| Compound | Space group | Case | Functional | Remark | Calculated band gap [eV] |
|---|---|---|---|---|---|
| Bi2MnLi | P4/nmm | - | DFT-PBE | not the ground state | 0.00 |
| In8P7As | Cm | -3% biaxial strain in the (010) plane | HSE06@PBE | - | 1.14 |
| ScTiBiAlO6 | R3 | +1.6% biaxial strain in the (0001) plane | DFT-PBEsol | - | 0.00 |
| CrMoO4 | Cmmm | - | DFT-PBE | doubtful: the cell's symmetry or starting geometry may have kept it from a lower structure | 0.00 |